DFT results

LiPb4GdTh6Cl36 in P3
functional: r2SCAN+rVV10
ΔHf: -2.22 eV atom⁻¹

magnesium indium selenide (MgIn2Se4) in Imma
functional: r2SCAN+rVV10
ΔHf: -0.91 eV atom⁻¹

La3Tl in Pm-3m
functional: r2SCAN meta-GGA
ΔHf: -0.32 eV atom⁻¹

Ru7Nb3O20 in Pmmn
functional: r2SCAN meta-GGA
ΔHf: -1.72 eV atom⁻¹

TlGd9O14 in R3m
functional: r2SCAN meta-GGA
ΔHf: -3.48 eV atom⁻¹

Ba5Ti3O10(O2) in Cm
functional: r2SCAN+rVV10
ΔHf: -3.22 eV atom⁻¹

K4LiFeSi2O8 in Pca21
functional: r2SCAN meta-GGA
ΔHf: -2.38 eV atom⁻¹

Re2BC in P-3m1
functional: r2SCAN meta-GGA
ΔHf: -0.18 eV atom⁻¹

SrTiF6 in P42/mcm
functional: r2SCAN meta-GGA
ΔHf: -3.94 eV atom⁻¹

Ca15CuO16 in I-4m2
functional: r2SCAN0
ΔHf: -2.58 eV atom⁻¹

TaMo7Ge16 in I4/mmm
functional: r2SCAN meta-GGA
ΔHf: -0.10 eV atom⁻¹

MnAlN2 in I-42d
functional: r2SCAN meta-GGA
ΔHf: -0.92 eV atom⁻¹

CoGeTe in Pbca
functional: r2SCAN meta-GGA
ΔHf: -0.12 eV atom⁻¹

Sc2CoGe6 in Cmce
functional: r2SCAN meta-GGA
ΔHf: -0.43 eV atom⁻¹

Ag4Cd2Al3 in Amm2
functional: r2SCAN meta-GGA
ΔHf: 0.04 eV atom⁻¹

Ta4W2AuTe in Cmcm
functional: r2SCAN meta-GGA
ΔHf: -0.10 eV atom⁻¹